Compound, Symmetry, Case, Theory, Remark, Principal ¹⁸³W hyperfine value (smallest in size) [MHz], Principal ¹⁸³W hyperfine value (middle in size) [MHz], Principal ¹⁸³W hyperfine value (largest in size) [MHz]
HfZrO4 (HZO), Pc, "complex of a lanthanum dopant on a hafnium site and a tungsten dopant on a hafnium site (La(Hf)–W(Hf)), polar orthorhombic phase, Hf and Zr in alternate (001) planes, charge -1, spin 1, about C1 symmetry, nucleus: W with 7 O at 2.02 to 2.19 Å, part of the defect and with the most spin", DFT-HSE06, "transition-metal guests' couplings missed their lab check; much of the isotropic part may be the PAW potential's error; the PAW potential made test molecules' isotropic parts too large; the orbital term is left out, and may be large; the isotropic part lacks core polarization; in a test radical the isotropic part was over 25% off the all-electron value", -166, -189, -193
zinc-blende GaAs, F-43m, "interstitial W, charge +2, spin 1, about C3v symmetry, nucleus: W with 4 Ga at 2.56 to 2.69 Å and 6 As at 2.78 to 2.85 Å, part of the defect and with the most spin", DFT-HSE06, "transition-metal guests' couplings missed their lab check; much of the isotropic part may be the PAW potential's error; the PAW potential made test molecules' isotropic parts too large; the orbital term is left out, and may be large; the isotropic part lacks core polarization; in a test radical the isotropic part was over 25% off the all-electron value", -58.2, -58.2, -88.2